Calculated properties

According to DFT-r2SCAN, the point defect Sn(i)^0 in Sn3Ge3Si8 (P1) (42-atom cell, from the pure elements) (remark: doubtful: it includes the strain energy of another functional's geometry) has a formation energy of 3.8 eV.